Calculated properties

## α-quartz SiO2(0001), fully dehydroxylated, Si–O–Si bridged, etch step (*O)3SiF + HCl(g) → (*O)2SiClF + *OH (HCl breaking the Si-O back bond; once the site has reacted with 1 HF), lateral cell size: 1.44 nm²
HSE06-D3(BJ)//r²SCAN+rVV10 with a CCSD(T) cluster correction results
remark: not checked against measurements
adsorption energy before reaction (negative if bound): -0.23 eV
reaction energy (from the separated reactants to the product): 0.94 eV